First-principles data

Formula & Symmetry & Functional & Result \\
\hline
orthorhombic Rb$_{3}$Np$_{2}$O$_{5}$F$_{2}$ & Cmmm, No. 65 & r²SCAN+U & per-atom electron population of the occupied Rb(4p) states 5.9; occupied Rb 4p band center relative to the valence band maximum -10.46 eV; per-atom electron population of the occupied Np(6d) states 1.5; occupied Np 6d band center relative to the valence band maximum -3.74 eV; per-atom electron population of the occupied Np(5f) states 3.7; occupied Np 5f band center relative to the valence band maximum -1.23 eV \\
monoclinic Hf$_{2}$Ti$_{4}$Ge$_{3}$N$_{3}$ & C2/c, No. 15 & r²SCAN & per-atom electron population of the occupied Hf(5d) states 2.8; centre of gravity of the occupied Hf 5d states with respect to the Fermi energy -3.65 eV; per-atom electron population of the occupied Ti(3d) states 2.8; centre of gravity of the occupied Ti 3d states with respect to the Fermi energy -2.80 eV; per-atom electron population of the occupied Ge(4s) states 1.4; centre of gravity of the occupied Ge 4s states with respect to the Fermi energy -9.20 eV \\
orthorhombic Y$_{2}$Pd$_{3}$Ga$_{5}$ & Ibam, No. 72 & r²SCAN & per-atom electron population of the occupied Ga(4p) states 2.2; centre of gravity of the occupied Ga 4p states with respect to the Fermi energy -3.18 eV \\
orthorhombic CaFeGaO$_{4}$ & Cmcm, No. 63 & r²SCAN+U & per-atom electron population of the occupied Fe(3d) states 5.7; occupied Fe 3d band center relative to the valence band maximum -5.03 eV; per-atom electron population of the occupied Ga(4s) states 0.5; occupied Ga 4s band center relative to the valence band maximum -5.21 eV; per-atom electron population of the occupied Ga(4p) states 0.8; occupied Ga 4p band center relative to the valence band maximum -3.18 eV \\
BaOsF6 & R-3 & r²SCAN & per-atom electron population of the occupied Ba(5p) states 6.0; occupied Ba 5p band center relative to the valence band maximum -12.39 eV; per-atom electron population of the occupied Os(5d) states 5.4; occupied Os 5d band center relative to the valence band maximum -4.12 eV; per-atom electron population of the occupied F(2p) states 5.6; occupied F 2p band center relative to the valence band maximum -5.72 eV \\
AgHgSeCl & Pbam & r²SCAN+rVV10 & per-atom electron population of the occupied Cl(3p) states 5.7; occupied Cl 3p band center relative to the valence band maximum -2.62 eV \\
orthorhombic ScMgInGa & Pmmm, No. 47 & r²SCAN & per-atom electron population of the occupied Sc(3d) states 2.1; centre of gravity of the occupied Sc 3d states with respect to the Fermi energy -1.59 eV; per-atom electron population of the occupied In(5s) states 1.2; centre of gravity of the occupied In 5s states with respect to the Fermi energy -5.90 eV; per-atom electron population of the occupied In(5p) states 2.6; centre of gravity of the occupied In 5p states with respect to the Fermi energy -2.94 eV \\
tetragonal La$_{2}$CoGa$_{4}$Sn$_{2}$ & I4/mmm, No. 139 & r²SCAN & per-atom electron population of the occupied Ga(4s) states 1.2; centre of gravity of the occupied Ga 4s states with respect to the Fermi energy -6.05 eV; per-atom electron population of the occupied Ga(4p) states 1.9; centre of gravity of the occupied Ga 4p states with respect to the Fermi energy -3.02 eV; per-atom electron population of the occupied Sn(5s) states 1.3; centre of gravity of the occupied Sn 5s states with respect to the Fermi energy -7.60 eV \\
Rb2Cd2PdCl8 & C2/m & r²SCAN+rVV10 & per-atom electron population of the occupied Cl(3p) states 5.6; occupied Cl 3p band center relative to the valence band maximum -2.19 eV \\
tetragonal SrAg$_{2}$Al$_{2}$ & P4/nmm, No. 129 & r²SCAN & per-atom electron population of the occupied Ag(4d) states 9.8; centre of gravity of the occupied Ag 4d states with respect to the Fermi energy -5.45 eV; per-atom electron population of the occupied Al(3p) states 2.6; centre of gravity of the occupied Al 3p states with respect to the Fermi energy -2.34 eV \\
orthorhombic NH$_{4}$CdPO$_{4}$·H$_{2}$O & Pnma, No. 62 & r²SCAN+rVV10 & per-atom electron population of the occupied N(2p) states 4.2; occupied N 2p band center relative to the valence band maximum -7.23 eV; per-atom electron population of the occupied H(1s) states 0.4; occupied H 1s band center relative to the valence band maximum -7.35 eV; per-atom electron population of the occupied Cd(4d) states 9.9; occupied Cd 4d band center relative to the valence band maximum -5.98 eV \\
BaZnSn4 & Cmcm & r²SCAN & per-atom electron population of the occupied Sn(5p) states 2.9; centre of gravity of the occupied Sn 5p states with respect to the Fermi energy -2.54 eV \\
monoclinic FeSbO$_{2}$F$_{2}$ & C2/c, No. 15 & r²SCAN+U & per-atom electron population of the occupied Fe(3d) states 5.6; occupied Fe 3d band center relative to the valence band maximum -6.88 eV; per-atom electron population of the occupied Sb(5s) states 1.6; occupied Sb 5s band center relative to the valence band maximum -6.03 eV; per-atom electron population of the occupied Sb(5p) states 1.5; occupied Sb 5p band center relative to the valence band maximum -3.60 eV \\
triclinic BaSrGdNbO$_{6}$ & P-1, No. 2 & r²SCAN & per-atom electron population of the occupied Nb(4d) states 2.5; occupied Nb 4d band center relative to the valence band maximum -3.25 eV; per-atom electron population of the occupied O(2p) states 5.0; occupied O 2p band center relative to the valence band maximum -1.69 eV \\
trigonal SrLa$_{2}$Se$_{3}$ & P-3m1, No. 164 & r²SCAN+rVV10 & per-atom electron population of the occupied La(5d) states 2.1; per-atom electron population of the occupied La(4f) states 0.2; centre of gravity of the occupied La 4f states with respect to the Fermi energy -2.54 eV; per-atom electron population of the occupied Se(4p) states 4.8; centre of gravity of the occupied Se 4p states with respect to the Fermi energy -4.32 eV \\
triclinic C$_{12}$H$_{18}$FeO$_{6}$Sn & P-1, No. 2 & r²SCAN+rVV10 & per-atom electron population of the occupied H(1s) states 0.6; occupied H 1s band center relative to the valence band maximum -4.49 eV; per-atom electron population of the occupied C(2p) states 2.7; occupied C 2p band center relative to the valence band maximum -4.89 eV; per-atom electron population of the occupied O(2p) states 4.5; occupied O 2p band center relative to the valence band maximum -5.29 eV \\
Sc2BiN & P4/nmm & r²SCAN & per-atom electron population of the occupied N(2p) states 4.2; centre of gravity of the occupied N 2p states with respect to the Fermi energy -4.02 eV \\
MnIrGe2 & C2/m & r²SCAN & per-atom electron population of the occupied Ge(4p) states 2.8; centre of gravity of the occupied Ge 4p states with respect to the Fermi energy -4.01 eV \\
cubic MgRuRhSb & F-43m, No. 216 & r²SCAN & per-atom electron population of the occupied Sb(5p) states 3.4; centre of gravity of the occupied Sb 5p states with respect to the Fermi energy -5.52 eV \\
cubic HfNiRhIn & F-43m, No. 216 & r²SCAN & per-atom electron population of the occupied Hf(5d) states 3.0; centre of gravity of the occupied Hf 5d states with respect to the Fermi energy -2.94 eV; per-atom electron population of the occupied Ni(3d) states 8.9; centre of gravity of the occupied Ni 3d states with respect to the Fermi energy -2.09 eV; per-atom electron population of the occupied Rh(4d) states 8.4; centre of gravity of the occupied Rh 4d states with respect to the Fermi energy -2.89 eV \\
monoclinic zirconium tritelluride & P2$_{1}$/m, No. 11 & r²SCAN+rVV10 & per-atom electron population of the occupied Zr(4d) states 3.0; centre of gravity of the occupied Zr 4d states with respect to the Fermi energy -2.38 eV; per-atom electron population of the occupied Te(5s) states 1.8; centre of gravity of the occupied Te 5s states with respect to the Fermi energy -11.11 eV; per-atom electron population of the occupied Te(5p) states 4.2; centre of gravity of the occupied Te 5p states with respect to the Fermi energy -2.71 eV \\
SrAsSe2F & P4/nmm & r²SCAN+rVV10 & per-atom electron population of the occupied F(2p) states 5.8; occupied F 2p band center relative to the valence band maximum -5.25 eV \\
orthorhombic TiCuGa & Immm, No. 71 & r²SCAN & per-atom electron population of the occupied Ti(3d) states 2.9; centre of gravity of the occupied Ti 3d states with respect to the Fermi energy -1.79 eV; per-atom electron population of the occupied Cu(3d) states 9.6; centre of gravity of the occupied Cu 3d states with respect to the Fermi energy -3.55 eV; per-atom electron population of the occupied Ga(4s) states 1.2; centre of gravity of the occupied Ga 4s states with respect to the Fermi energy -7.15 eV \\
Ag2SnTe2Se & Cmc21 & r²SCAN+rVV10 & per-atom electron population of the occupied Ag(4d) states 9.9; occupied Ag 4d band center relative to the valence band maximum -3.87 eV; per-atom electron population of the occupied Sn(5s) states 1.4; occupied Sn 5s band center relative to the valence band maximum -8.28 eV; per-atom electron population of the occupied Sn(5p) states 2.1; per-atom electron population of the occupied Te(5s) states 1.8 \\
ZnGaAl6 & P4/mmm & r²SCAN & per-atom electron population of the occupied Zn(3d) states 9.9; centre of gravity of the occupied Zn 3d states with respect to the Fermi energy -7.98 eV; per-atom electron population of the occupied Ga(4s) states 1.1; centre of gravity of the occupied Ga 4s states with respect to the Fermi energy -5.90 eV; per-atom electron population of the occupied Ga(4p) states 2.2; centre of gravity of the occupied Ga 4p states with respect to the Fermi energy -4.38 eV \\
rhombohedral UIBrF & R3m, No. 160 & r²SCAN+rVV10 & per-atom electron population of the occupied Br(4p) states 5.3; occupied Br 4p band center relative to the valence band maximum -4.25 eV; per-atom electron population of the occupied F(2p) states 5.4; occupied F 2p band center relative to the valence band maximum -7.45 eV \\
monoclinic Y$_{2}$Zn$_{2}$InAl & Cm, No. 8 & r²SCAN & per-atom electron population of the occupied Y(4d) states 2.4; centre of gravity of the occupied Y 4d states with respect to the Fermi energy -2.00 eV; per-atom electron population of the occupied Zn(3d) states 9.9; centre of gravity of the occupied Zn 3d states with respect to the Fermi energy -7.43 eV; per-atom electron population of the occupied In(5s) states 1.2; centre of gravity of the occupied In 5s states with respect to the Fermi energy -6.12 eV \\
orthorhombic TlCuHfTe$_{2}$Se & Cmcm, No. 63 & r²SCAN+rVV10 & per-atom electron population of the occupied Tl(6s) states 1.9; occupied Tl 6s band center relative to the valence band maximum -5.41 eV; per-atom electron population of the occupied Tl(6p) states 1.1; per-atom electron population of the occupied Cu(3d) states 9.7; occupied Cu 3d band center relative to the valence band maximum -2.74 eV; per-atom electron population of the occupied Hf(5d) states 2.8 \\
Rb2K3NpO6 & C2/m & r²SCAN & per-atom electron population of the occupied Np(5f) states 3.5; occupied Np 5f band center relative to the valence band maximum -1.58 eV; per-atom electron population of the occupied O(2p) states 4.8; occupied O 2p band center relative to the valence band maximum -1.39 eV \\
tetragonal Tb$_{5}$Tl$_{3}$ & I4/mcm, No. 140 & r²SCAN & per-atom electron population of the occupied Tb(5d) states 1.9; centre of gravity of the occupied Tb 5d states with respect to the Fermi energy -1.53 eV; per-atom electron population of the occupied Tl(6s) states 1.3; centre of gravity of the occupied Tl 6s states with respect to the Fermi energy -6.93 eV; per-atom electron population of the occupied Tl(6p) states 2.5; centre of gravity of the occupied Tl 6p states with respect to the Fermi energy -1.61 eV \\
cubic CaCu$_{3}$Sn$_{4}$O$_{12}$ & Im-3, No. 204 & r²SCAN & per-atom electron population of the occupied Cu(3d) states 9.2; occupied Cu 3d band center relative to the valence band maximum -2.04 eV; per-atom electron population of the occupied Sn(5s) states 0.6; occupied Sn 5s band center relative to the valence band maximum -7.39 eV; per-atom electron population of the occupied Sn(5p) states 0.9; occupied Sn 5p band center relative to the valence band maximum -4.82 eV \\
Sr2Rh4CuSn3 & P-4m2 & r²SCAN & per-atom electron population of the occupied Rh(4d) states 8.6; centre of gravity of the occupied Rh 4d states with respect to the Fermi energy -2.23 eV; per-atom electron population of the occupied Cu(3d) states 9.8; centre of gravity of the occupied Cu 3d states with respect to the Fermi energy -2.40 eV; per-atom electron population of the occupied Sn(5s) states 1.5; centre of gravity of the occupied Sn 5s states with respect to the Fermi energy -7.89 eV \\